crystal  space group  system  method  remark  result
CoNi2Te2(010) surface  Ibam  thickness t = 5.2 Å  DFT (PBEsol)  -  surface energy γ 0.5 J m-2
PuPt  Cmcm  neutral antisite plutonium on the platinum sublattice, cell size N_atoms = 24  DFT-LDA  -  electronic density of states near the Fermi level (within about 0.4 eV) 3.336 states/eV per atom; spin polarization P close to the Fermi level 81.58 %; total spin moment ms of the cell 70.22 μB; maximum site-projected spin moment 5.123 μB
ilmenite-type LiNbO3  -  substitutional antimony impurity at the niobium site, on 1 of 8 sublattice sites  r2SCAN meta-GGA  -  cell length a 5.216 angstrom; lattice constant c 14.23 angstrom; avg. dopant–NN distance (6 neighbors) 1.999 angstrom; relative variation of the volume per atom 0.267 %
Ba2HgAsSb  P-1  neutral vacant barium site (8-fold site), relative to the pure elements, supercell of 30 atoms  HSE06 hybrid DFT  doubtful: it includes the strain energy of another functional's geometry  E_form 4.7 eV
RuCo2Al(110) surface  Fm-3m  thickness t = 8.2 Å  HSE06 hybrid DFT  doubtful  work function Φ 4.9 eV
Hf3Zr3RhSb2  P31m  substitutional tantalum impurity at the hafnium site, on 1 of 9 sublattice sites  DFT (PBEsol)  -  electronic density of states near the Fermi level (within about 0.4 eV) 0.717 states/eV per atom
Ti5Rh4Pd  P4/mmm  -  DFT (PBEsol)  -  V/N 15 Å³ per atom
In7GaSb8  Pmm2  neutral vacant indium site (site 1 of 5), cell size N_atoms = 32  HSE06 hybrid DFT  -  calculated widest DOS gap near the Fermi level EF 0.213 eV; calculated energy gap between occupied and unoccupied states 0.000 eV